Simulation summary

With PET-OMat-S (machine-learned potential), we obtain for RbAu3BrICl2 (P4/mmm) (remark: doubtful: it relaxed to a cell whose proportions differ from the given one's by over 8%; without LO-TO splitting) a highest zone-center phonon of 297 cm⁻¹. With MACE-MPA-0 (machine-learned potential), we obtain for Ag2CuIn (I-4m2) (remark: without LO-TO splitting) a highest zone-center phonon of 153 cm⁻¹.